First-principles data

We ran BLYP on MoSe₂F in R-3m (remark: doubtful: it includes the strain energy of another functional's geometry) and found that its formation energy is -0.6 eV atom⁻¹.
We ran RPA@r²SCAN on HfPdNiZn in F-43m and found that its formation energy is -0.5 eV atom⁻¹.